Simulation summary

Ag9Al2Sn in P4/mmm, neutral Ag vacancy (site 3 of 4), 24-atom cell, from the pure elements
functional: PBEsol+D3(BJ)
remark: doubtful: it includes the strain energy of another functional's geometry
defect formation enthalpy ΔHf: 1.51 eV

BaSrLi₂Bi₂Te₆ in Pm
functional: PBEsol
CBM effective mass: 0.20 m₀